Computed values

Calculations on a (110)-oriented film of La₅ScZn₄ (about 8 Å thick) with vdW-DF-C09 yield an electron work function of 2.41 eV.

With HSE, we obtain for a (100)-oriented film of ordered Hf₀.₅Ti₀.₅VO₄ (about 10 Å thick (on the ordered crystal's own axes), with S for the outermost O) (remark: doubtful: the k-mesh, or the interpolation on it, may be too coarse) an electron work function of 6.37 eV.